Simulation summary

Compound; Space group; Method; Remark; Result
Ga₂BiAs; P-4m2, No. 115; r2SCAN+rVV10; -; "average Bader volume per Ga atom 19.6 Å^3; average Bader volume per Bi atom 37.2 Å^3; average Bader volume per As atom 30.5 Å^3"
KTl2RuBr8; P2/m; r2SCAN+rVV10; -; "interband ε2 at 0.5 eV 5.5; interband ε2 at 0.75 eV 7.5; interband ε2 at 1 eV 5.3; interband ε2 at 1.25 eV 3.4; interband ε2 at 1.5 eV 2.8; interband ε2 at 2 eV 2.2"
Ni6Zn2Al; P-62m; r²SCAN; -; "abs(CQ) for Al 4.50 MHz; Al NQR frequency ν_NQR (highest line) 1.35 MHz"
PS₅Cl; P1, No. 1; r2SCAN+rVV10; -; enthalpy of formation -0.23 eV atom⁻¹
MgCoNiIn; F-43m, No. 216; r²SCAN; -; "log-log slope of magnetic moment versus volume 1.00; bulk modulus (K) 107 GPa"
Ba₂CrO₄; P2₁/c, No. 14; r2SCAN+U; -; valence-band separation Ev1 − Ev2 within the VBM spin channel 0.00 eV
Mg₂In; Immm, No. 71; r²SCAN; -; N(EF) 0.32 per eV per atom
V₂WRu; Fm-3m, No. 225; r²SCAN; -; "V 3d electron count per atom (filled states) 3.8; mean energy of the filled vanadium 3d states measured from the Fermi level -2.47 eV; W 5d electron count per atom (filled states) 5.1; mean energy of the filled tungsten 5d states measured from the Fermi level -2.65 eV; Ru 4d electron count per atom (filled states) 7.2; mean energy of the filled ruthenium 4d states measured from the Fermi level -3.45 eV"
CeTh₂PuS₄; P2/m, No. 10; r²SCAN; -; atomic volume 23.3 A^3/atom
Rb2Pu3ZrO12; R-3; r2SCAN+U; -; "minimum plutonium–oxygen bond distance d_min 1.91 Å; minimum zirconium–oxygen bond distance d_min 2.08 Å; minimum rubidium–oxygen bond distance d_min 3.19 Å"
C₈H₆N₂O₅W; P-1, No. 2; r2SCAN+rVV10; -; ΔE(VB1–VB2) 0.00 eV
CsNaVTe₃; Cmcm, No. 63; r2SCAN+rVV10; -; abs(m_spin) on V (SOC) 1.40 μB
Ca₂Pd₃ZnSn₄; P-4m2, No. 115; r²SCAN; -; DOS at EF with SOC 0.42 per eV per atom
Sr₂Pt₂Cu; Immm, No. 71; r²SCAN; -; "real dielectric function ε1(633 nm) -0.67; optical dielectric constant (imaginary part, 633 nm) 10"
La₂RhSe; Cmcm, No. 63; r2SCAN+rVV10; -; "average Bader volume per La atom 22.6 Å^3; average Bader volume per Rh atom 27.9 Å^3; average Bader volume per Se atom 31.9 Å^3"
Ag₆NiBr₁₂; R-3, No. 148; r2SCAN+U+rVV10; -; bulk modulus K 37 GPa
GaCr₃S₅; P1, No. 1; HSE; -; theoretical Eg 1.65 eV
K₄V(CN)₆; P2₁/c, No. 14; r²SCAN; -; conduction-band effective mass 2.40 m0
FrMn₅Se₈; C2/m, No. 12; r²SCAN; -; enthalpy of formation -0.86 eV atom⁻¹
LiSrEuTeO₆; Pc, No. 7; r²SCAN; -; site-projected magnetic moment of Eu 6.01 μB
La3Pt4Ga2; C2/m; r²SCAN; -; "perceptual lightness L* 75; CIELAB a* (+ red, − green) 3; CIELAB b* 5; C*ab 6"
PmPaSe4; C2/m; r2SCAN+rVV10; 4f levels left out; "hull distance 53 meV/atom; volumetric mass density 6.15 g cm⁻³"
YScO2S; P21/m; r²SCAN; -; "hull distance 51 meV/atom; cohesive energy (E_coh) 6.73 eV atom⁻¹; volumetric mass density 3.95 g cm⁻³"
YSc2Ni; Immm; r²SCAN; -; "main component Vzz of the EFG tensor at Y -4.54 ×10²¹ V/m²; (Vxx − Vyy)/Vzz at the Y site 0.75; main component Vzz of the EFG tensor at Sc 3.27 ×10²¹ V/m²; (Vxx − Vyy)/Vzz at the Sc site 0.17; abs(CQ) for Sc 17.4 MHz; Sc NQR frequency ν_NQR (highest line) 3.72 MHz"
Ti₆CO₂; Pnnm, No. 58; r²SCAN; -; worst-axis ρ0λ 34.4 ×10⁻¹⁶ Ω m²
hodgkinsonite (Zn₂MnSiO₄(OH)₂); -; r2SCAN+U; -; "Pugh's ratio B/G 2.29; longitudinal sound velocity vL 5.74 km/s; shear sound velocity 3.02 km/s; mean sound velocity vm 3.38 km/s; Debye temperature 458 K; minimum lattice contribution to the thermal conductivity 1.4 W/(m·K)"
YBe₂B₄O₈(BO₃); Pna2₁, No. 33; r2SCAN + spin-orbit coupling; -; "VB spin splitting 1 meV; SOC-induced conduction-band spin splitting 0.00 meV"
BiCrS₂; R-3m, No. 166; r²SCAN; -; largest sphere-integrated spin magnetic moment 2.74 μB
Ni₃O₄; Cmmm, No. 65; HSE; -; theoretical Eg 2.25 eV
CrAsSe₃; Pnma, No. 62; r2SCAN+rVV10; -; "minimum arsenic–selenium bond distance d_min 2.46 Å; minimum chromium–selenium bond distance d_min 2.49 Å"
CaPd2O4; I41/a; r²SCAN; -; "second-order elastic constant C11 128 GPa; second-order elastic constant C12 89.8 GPa; second-order elastic constant C13 76.0 GPa; second-order elastic constant C33 258 GPa; second-order elastic constant C44 54.9 GPa; second-order elastic constant C66 45.6 GPa"
Rb₂KNiF₆; I4/mmm, No. 139; r2SCAN+U shifted to the HSE06 gap; -; "index of refraction at 589 nm for light polarized perpendicular to the c-axis 1.51; refractive index for 589 nm light polarised parallel to the c-axis 1.55"